First-principles data

We ran r2SCAN meta-GGA on Ga2RaSb2O7 [R32] and found that its electron mass (in the ab plane) is 0.68 m_e and its electron mass (along c) is 34 m_e.
We ran r2SCAN meta-GGA on Sn4Au3MgLa2 [P-4m2] and found that its interband ε2 (3 eV) is 16 and its interband ε2 (5 eV) is 6.5.
When Cd2CuCl6 [C2/m] is calculated with r2SCAN+rVV10 shifted to the HSE06 gap, the calculated onset above band gap is 0.15 eV, the onset of direct absorption at 10 per μm is 3.57 eV, the direct absorption at 589 nm is 0.00 per μm and the efficiency of an ideal solar cell 0.5 μm thick by direct absorption is 10.9 %.
We ran r2SCAN meta-GGA on Co4NbYB4 [P4/mmm] and found that its formation energy is -0.5 eV per atom.
When MoIrSi [Pnma] is calculated with r2SCAN meta-GGA, the nearest neighbours (Ir–Si) is 2.35 Å and the nearest neighbours (Mo–Si) is 2.53 Å.
We ran r2SCAN meta-GGA on EuLaGe2O7 [C2] and found that its energy above hull is 33 meV/atom, its cohesive energy is 5.70 eV/atom and its density is 5.46 g/cm³.
We ran r2SCAN meta-GGA on LaPtH5 [C2/c] and found that its interband ε2 (0.5 eV) is 8.5, its interband ε2 (0.75 eV) is 6.1, its interband ε2 (1 eV) is 4.9, its interband ε2 (1.25 eV) is 5.0, its interband ε2 (1.5 eV) is 4.8 and its interband ε2 (2 eV) is 4.7.
We ran r2SCAN meta-GGA on ZnAgPuAs2 [P3m1] and found that its magnetisation is 0.54 T and its spin polarisation at Fermi level is 100 %.
When Ti7NiC5 [Cmcm] is calculated with r2SCAN meta-GGA, the colour CIELAB (L*) is 75, the colour CIELAB (a*) is 0.00, the colour CIELAB (b*) is 2 and the colour CIELAB (C*) is 2.
When K2CaMg5Si8O22(OH)2 [C2] is calculated with r2SCAN meta-GGA, the formation energy is -2.9 eV per atom.
We ran r2SCAN meta-GGA on tetragonal germanium phosphide [I4mm] and found that its wavelength (dip in reflectance) is 520 nm and its reflectance (dip in reflectance) is 46 %.
When ordered Rb0.5K0.5CdP [P-3m1] is calculated with r2SCAN+rVV10, the electron mass (in the ab plane) is 0.070 m_e and the electron mass (along c) is 0.36 m_e.
When FrK2Cu3P2 [R-3m] is calculated with r2SCAN+rVV10, the volume is 24 Å³ per atom.
We ran r2SCAN meta-GGA on CuVTi2N [P4/mmm] and found that its colour CIELAB (L*) is 79, its colour CIELAB (a*) is -2, its colour CIELAB (b*) is 4 and its colour CIELAB (C*) is 5.
We ran r2SCAN meta-GGA on AlIrCoNb [F-43m] and found that its electrons per atom (filled shells, Nb 4d) is 4.3, its band centre from the Fermi level (filled shells, Nb 4d) is -3.32 eV, its electrons per atom (filled shells, Co 3d) is 7.8, its band centre from the Fermi level (filled shells, Co 3d) is -2.36 eV, its electrons per atom (filled shells, Ir 5d) is 8.0 and its band centre from the Fermi level (filled shells, Ir 5d) is -3.74 eV.
We ran r2SCAN meta-GGA on Pd6Ba12Sb [Im-3] and found that its formation energy is -0.5 eV per atom.